## Ni$_{3}$N (R$\bar{3}$c)
PBEsol results
volume per atom: 9.6 Å^3/atom

## Cr4Ti5GeO18 (P-1)
HSEsol results
volume per atom: 9.8 Å^3/atom

## Mn$_{2}$C (Pnnm)
r²SCAN results
volume per atom: 10.6 Å^3/atom

## Li$_{3}$Y$_{2}$Zr$_{5}$N$_{9}$ (R3m)
PBEsol results
net magnetization: 0.00 μB/atom

## K$_{2}$HfTe$_{2}$Cl (P$\bar{3}$m1)
PBEsol results
volume per atom: 29.7 Å^3/atom

## IrSiS (P2$_{1}$/c)
r2SCAN+rVV10 results
B$_{0}$: 175 GPa

## CdIn2GeN4 (Cmc21)
r²SCAN results
volume per atom: 14.3 Å^3/atom

## Li2Ca6Sc4O11 (P-3m1)
r²SCAN results
E$_{f}$: -3.01 eV/atom

## HfB$_{2}$O$_{5}$ (P4/nbm)
r²SCAN results
volume per atom: 10.0 Å^3/atom

## V3Mo3C5 (Cm), (10-1) surface
r²SCAN results
surface energy: 1.75 J m⁻²

## Ca$_{4}$(O$_{2}$)F$_{6}$ (P6$_{3}$/mmc)
r2SCAN+rVV10 results
B$_{0}$: 90 GPa

## Gd$_{2}$W$_{2}$O$_{9}$ (P2$_{1}$/c)
Boltzmann equation in r2SCAN results
relative coherence contribution to the lattice thermal conductivity at 300 K (BTE, r2SCAN): 21.27 %
r2SCAN average phonon linewidth-to-frequency ratio at 300 K: 2.5 %